First-principles data

1. F on O's site in amorphous In-Ga-Zn oxide (In:Ga:Zn = 5:1:3), at an O site originally bonded to Ga at 1.79 Å, Zn at 1.88 Å, In at 2.10 Å, Fermi level at the conduction band minimum, against ½F2 and ½O2: HSE06 (remark: a learned potential made the glass; not checked against measurements; one site in one model) formation energy (charge +1) -1.30 eV
2. Zn(Me-amd) adsorbed on Ru(0001), Me-amd: N,N'-dimethylacetamidinate: optB88-vdW//rev-vdW-DF2 (remark: the same calculation in rev-vdW-DF2 missed its lab check; some starts fell apart, so it may be short-lived) formation energy (against Zn(s), CH4(g), NH3(g) and H2(g)) 2.31 eV